* Nb8Mn (I4/mmm), (100) surface, 14.5 Å film: HSE06 hybrid DFT (remark: doubtful: it includes the strain energy of another functional's geometry) surface energy σ 2.45 J/m²
* InGa3Sb4 (Pm-3m): SevenNet-0 (machine-learned potential) incompressibility 47 GPa
* La2VIr4Si3 (P-4m2), neutral Ir vacancy defect (Va_{Ir}) (site 2 of 3), 30-atom cell: DFT (PBEsol) mean density of states in a window of roughly ±0.4 eV centred on E_F 0.723 states/eV per atom, net magnetic moment of the simulation cell (spin only) 0.000 μ_B, largest atomic spin magnetic moment 0.000 μ_B
* Ta4RhGa (I422): BLYP mean density of states in a window of roughly ±0.4 eV centred on E_F 0.890 states/eV per atom
* Pb3Sn2S2Te3 (Cm), (010) surface, 6.5 Å film: DFT-LDA CBM depth below vacuum 4.31 eV
* BaCaPb (Pnma), substitutional In on the Pb site (InPb), 1 in 8: HSE06 hybrid DFT (remark: doubtful) computed widest DOS gap near the Fermi level E_F 0.307 eV, computed energy gap between occupied and unoccupied states 0.307 eV
* MgRu2Ge2 (I4/mmm), (100) surface plane, 6.3 Å film: r2SCAN+SOC (remark: doubtful: it includes the strain energy of another functional's geometry) surface energy σ 1.80 J/m²
* Y3Pt2Ni (P21/m): DFT-LDA mean density of states in a window of roughly ±0.4 eV centred on E_F 0.651 states/eV per atom
* MgCdSTe (R3m), (11-20) surface plane, 4.3 Å film: r2SCAN+D3(BJ)-ATM ionization energy 6.16 eV
* Ti3TaC2N2 (R-3m), Zr substituting for Ta, 1 in 4: MS-PBEl mean density of states in a window of roughly ±0.4 eV centred on E_F 0.350 states/eV per atom
* In2GaAsSb2 (I-4m2), (100) surface plane, 11.0 Å film: DFT (PBEsol) CBM depth below vacuum 4.10 eV
* aluminum orthoarsenate (AlAsO4) (Cmmm), (100) surface plane, 6.0 Å film: r2SCAN meta-GGA CBM depth below vacuum 8.01 eV
* MnP-type iron monoarsenide (Pnma), (001) surface plane, 5.9 Å film: r2SCAN meta-GGA (remark: not the ground state) net spin moment 1.16 μ_B/atom
* K2PdS2 (Immm): HISS computed minimum direct energy gap 3.417 eV
* TiAl2 (Pmmn), (100) surface, 7.7 Å film: DFT (PBEsol) surface energy σ 1.60 J/m²
* CsHPtF6 (C2), neutral native F interstitial (F_{i}), 36-atom cell, from the pure elements: HSE06 hybrid DFT (remark: doubtful: it includes the strain energy of another functional's geometry) E_f -0.02 eV